Calculated properties

YPdCuSn (space group F-43m) by r²SCAN => density of electronic states at ε_F 0.32 per eV per atom
Hf2CuAl (space group Amm2) by r²SCAN => density of electronic states at ε_F 0.86 per eV per atom
Hf2V3Ir (space group R-3m) by r²SCAN => density of electronic states at ε_F 0.40 per eV per atom
La4Pt2O (space group I4/mmm) by r²SCAN => density of electronic states at ε_F 0.69 per eV per atom
Au2BiAs (space group R-3m) by r²SCAN => density of electronic states at ε_F 0.41 per eV per atom
Ba2AuBi5 (space group I4mm) by r2SCAN+rVV10 => density of electronic states at ε_F 0.54 per eV per atom
Nb2PdPt9 (space group P4/mmm) by r²SCAN => density of electronic states at ε_F 0.57 per eV per atom
Y3Pd3Al8 (space group C2/m) by r²SCAN => density of electronic states at ε_F 0.32 per eV per atom
CaCuAl3 (space group Pnma) by r²SCAN => density of electronic states at ε_F 0.27 per eV per atom
W2NiB2 (space group Immm) by r²SCAN => density of electronic states at ε_F 0.29 per eV per atom
ZrRhCuGa (space group F-43m) by r²SCAN => density of electronic states at ε_F 0.64 per eV per atom
K2RhBr2Cl4 (space group I4/mmm) by r2SCAN+rVV10 => density of electronic states at ε_F 0.53 per eV per atom
Y2Mn4Zn3C3 (space group C2/c) by r²SCAN => density of electronic states at ε_F 0.37 per eV per atom
ZnIn5Se8 (space group F-43m) by r2SCAN+rVV10 => density of electronic states at ε_F 0.20 per eV per atom
V5GeSi2 (space group I4/mcm) by r²SCAN => density of electronic states at ε_F 0.54 per eV per atom
In4Ga2Bi3 (space group P-1) by r2SCAN+rVV10 => density of electronic states at ε_F 0.36 per eV per atom
BaPtIn3 (space group I4mm) by r²SCAN => density of electronic states at ε_F 0.49 per eV per atom
Ag5Au6Zn (space group C2/m) by r²SCAN => density of electronic states at ε_F 0.29 per eV per atom
Y2ScMg3 (space group P4/mmm) by r²SCAN => density of electronic states at ε_F 0.93 per eV per atom
Ho8CoIn3 (space group P63mc) by r²SCAN => density of electronic states at ε_F 0.076 per eV per atom
SrLaBi (space group I4/mmm) by r2SCAN+rVV10 => density of electronic states at ε_F 0.67 per eV per atom
SrAgIn2 (space group R3m) by r²SCAN => density of electronic states at ε_F 0.35 per eV per atom
TiNb3C2As2 (space group P3m1) by r²SCAN => density of electronic states at ε_F 0.26 per eV per atom
NiV2Se6 (space group C2/m) by r2SCAN+rVV10 => density of electronic states at ε_F 0.27 per eV per atom
Y2RhPt (space group P4/mmm) by r²SCAN => density of electronic states at ε_F 0.53 per eV per atom
Ba2AgZn3Sb4 (space group P-4m2) by r2SCAN+rVV10 => density of electronic states at ε_F 0.25 per eV per atom
Mg3Cu4Al2 (space group C2/m) by r²SCAN => density of electronic states at ε_F 0.25 per eV per atom
Pd2Cu2Ag7 (space group C2/m) by r²SCAN => density of electronic states at ε_F 0.27 per eV per atom
Y3CuGa3Ge2 (space group P-62m) by r²SCAN => density of electronic states at ε_F 0.35 per eV per atom
YScC (space group C2/m) by r2SCAN+rVV10 => density of electronic states at ε_F 0.46 per eV per atom
V2Mo6Cr (space group P-3m1) by r²SCAN => density of electronic states at ε_F 0.53 per eV per atom
TbCd2 (space group P6/mmm) by r²SCAN => density of electronic states at ε_F 0.62 per eV per atom